r2SCAN predicts that Ca2YHfAs4 (space group P2/m, no. 10) has an unscreened Drude plasma energy of 2.88 eV, a lowest unscreened intraband plasma energy over electric-field directions of 2.31 eV, a first (lowest) plasmon energy of 16.11 eV, a total solar absorptance of an opaque surface of 61 %, a luminous transmittance of a 10 nm thick film of 42 % and a spectral width of the hyperbolic regime of 0.00 eV.
r2SCAN predicts that TbNiGe3 (space group Cmmm, no. 65) has a lightness in the CIE L*a*b* color space of 79, a colour parameter a* of 0.00, a CIE 1976 b* coordinate of 4 and a C* of 4.
r2SCAN+U predicts that MgMn3F8 (space group Pm-3m, no. 221) has an average Bader volume per Mg atom of 4.9 Å3, an average Bader volume per Mn atom of 9.7 Å3 and an average Bader volume per F atom of 12.5 Å3.
r2SCAN predicts that Sc4GeAs2S (space group P2/m, no. 10) has an atomic volume of 20.0 Å³ per atom.
r2SCAN+rVV10 predicts that C5H5CuN3O5 (space group Pnma, no. 62) has an EFG Vzz (Cu) of -11.9 ×10²¹ V/m², a Cu-site field-gradient asymmetry parameter of 0.06, an absolute value of the nuclear quadrupole coupling constant of copper of 63.5 MHz and a highest Cu NQR frequency of 31.8 MHz.
r2SCAN gives Y5SbS4 (space group Immm, no. 71) an unscreened Drude plasma energy of 5.09 eV, a lowest unscreened intraband plasma energy over electric-field directions of 4.09 eV, a first (lowest) plasmon energy of 17.03 eV, a −ε′/ε″ (633 nm) of 1.2, a total solar absorptance of an opaque surface of 39 % and a luminous transmittance of a 10 nm thick film of 76 %.
r2SCAN gives SrHoIO6 (space group P-31c, no. 163) an E_form of -2.10 eV/atom.
r2SCAN gives NiRh3 (space group I4/mmm, no. 139) an E_form of 0.02 eV/atom.